Calculated properties

Within r²SCAN+U, monoclinic Ba8Mn8O21 (Pm) is found to have a bulk modulus of 105 GPa.
Within r²SCAN, wolframite-type gallium tantalate(11-1) surface (P2/c) is found to have a surface energy of 1.04 J/m2.
wurtsalt ZnZrN2(10-11) surface was studied in r²SCAN, where its surface energy equals 1.41 J/m2.
Within LDA against the same mixture relaxed again, Co3O2(BO3) (Pbam) (compare: mixture) is found to have an energy in LDA above the mixture of its competing phases of 60 meV per atom.